DFT results

Formula; Symmetry; Functional; Remark; Result
cubic BaF2 (110) on a SiO2 (100) [P4_12_12] substrate; -; r2SCAN+rVV10; -; shortest interfacial contact distance 1.61 Å
cubic CdSe (110) on an orthorhombic MgTe2O5 (001) substrate; -; r2SCAN+rVV10; -; "work of separation (WoS) 0.262 J/m²; shortest interfacial contact distance 2.36 Å; interface dipole potential step ΔV 0.766 eV"
Ga0.125In0.875As/In0.25Al0.75As0.5625Sb0.4375 heterojunction (substrate: In0.75Al0.25As(001)); -; HSE06 with spin–orbit coupling; -; "electron barrier from Ga0.125In0.875As into In0.25Al0.75As0.5625Sb0.4375 1.16 eV; hole barrier from Ga0.125In0.875As into In0.25Al0.75As0.5625Sb0.4375 0.0152 eV; calculated bandgap of Ga0.125In0.875As 0.353 eV; calculated bandgap of In0.25Al0.75As0.5625Sb0.4375 1.53 eV"
Fm-3m RbI(100) on Pm-3m Sr3BiN(100); -; r2SCAN+rVV10; -; "work of separation (WoS) 0.410 J/m²; shortest interfacial contact distance 2.90 Å; interface dipole potential step ΔV -0.535 eV"
Mn2WAl; Fm-3m; r2SCAN; -; average volume per atom 14 Å³/atom
tetragonal RuO2 (100) on an orthorhombic MoO3 (100) substrate; -; r2SCAN+rVV10; -; "shortest interfacial contact distance 2.55 Å; interface dipole potential step ΔV -0.836 eV"
tetragonal Ta3B2 (100)/orthorhombic Zn2SnO4 (001) [spinel (100)] interface; -; r2SCAN+rVV10 with HSE06 band edges; this method failed a lab check: a barrier's change between two metals on one substrate; "barrier height Φ_Bn -0.171 eV; barrier height Φ_Bp 2.99 eV"
ZnO/Zn0.8125Cd0.1875O heterojunction (substrate: Cd0.125Zn0.875O(0001)); -; HSE06 with spin–orbit coupling; this method failed a lab check: barrier for holes; hole barrier from ZnO into Zn0.8125Cd0.1875O -0.108 eV